* HfVO3 (space group #62): r²SCAN+U (remark: the magnetic order is undecided) largest atomic moment 2.25 μB, magnetisation 0.60 T, lead of parallel spins over the best other order -0.1 meV per magnetic atom
* Au3IrOF4 (space group #5): r²SCAN largest atomic moment 0.40 μB, magnetisation 0.00 T, size of the spin polarisation at Fermi level 0.00 %, lead of parallel spins over the best other order -19 meV per magnetic atom